{"compound": "C2Nb2Zr", "space_group": "Immm", "method": "DFT-r2SCAN", "phonon energy at 50% accumulation of the 77 K electrical resistivity [meV]": 20}